Compound  Symmetry  Functional  Result
CuPt-ordered GaInP₂  R3m  r²SCAN  lattice thermal conductivity in its best direction at 300 K by the Boltzmann equation in r2SCAN 45.74 W/(m K); rise in the lattice thermal conductivity in r2SCAN at 300 K with one isotope of each element 2.68 %
Th₂N₂Se  P3̄m1  r²SCAN  lattice thermal conductivity in its best direction at 300 K by the Boltzmann equation in r2SCAN 19.06 W/(m K)